DFT results

NaLa3SiS7 [P63] was studied in r²SCAN, where its me* in the ab plane equals 2.1 m₀ and its electron effective mass along c equals 0.67 m₀.
C11H12N6O3 [Cc] was studied in r2SCAN+rVV10, where its electron mass 5° off the c-axis equals 3.9 m₀, its electron mass parallel to the b-axis equals 11 m₀ and its conduction-band effective mass 5° off the bc-plane normal equals 14 m₀.
Within r²SCAN, TmTb2Li3Se6 [C2/m] is found to have an electron effective mass along a of 0.41 m₀, an electron mass parallel to the b-axis of 0.41 m₀ and an electron effective mass perpendicular to the ab plane of 0.54 m₀.
Within r2SCAN+rVV10, HgBiSbS4 [C2/m] is found to have an effective mass mn* for electrons 8° away from [101] of 0.25 m₀, an electron mass parallel to the b-axis of 0.27 m₀ and an effective mass mn* for electrons 7° away from [10−1] of 0.75 m₀.
Within r2SCAN+rVV10, C8H10N4NiO6S2 [P-1] is found to have an electron mass 17° off the c-axis of 10 m₀ and an effective mass mn* for electrons 15° away from [1−10] of 18 m₀.
Si2TeSe3 [Cm] was studied in r2SCAN+rVV10, where its effective electron mass at 27° to the ab-plane normal equals 0.42 m₀, its electron effective mass in a direction tilted 27 degrees from the a axis equals 0.62 m₀ and its electron mass parallel to the b-axis equals 1.2 m₀.
Within r2SCAN+rVV10, Ga2NiSe4 [P-3m1] is found to have a me* in the ab plane of 0.15 m₀ and an electron effective mass along c of 0.25 m₀.
Within r2SCAN+U, Cs3Na2UCl9 [P-3m1] is found to have a me* in the ab plane of 21 m₀.
Within r2SCAN+rVV10, TiMnS4 [P2/m] is found to have an electron effective mass perpendicular to the bc plane of 0.66 m₀, an electron mass parallel to the b-axis of 1.1 m₀ and an electron effective mass along c of 3.9 m₀.
Within r2SCAN+U, NiTi2O10P2 [P2_1/c] is found to have an electron mass parallel to the b-axis of 12 m₀ and an effective electron mass at 2° to the ab-plane normal of 15 m₀.
Within r2SCAN+U+rVV10, C2H9MnNO7P2 [Cc] is found to have an effective mass mn* for electrons 5° away from [10−1] of 0.68 m₀, an electron mass parallel to the b-axis of 0.73 m₀ and an effective mass mn* for electrons 30° away from [101] of 0.74 m₀.
Within r²SCAN, InZnBiF6 [P312] is found to have a me* in the ab plane of 5.0 m₀ and an electron effective mass along c of 1.6 m₀.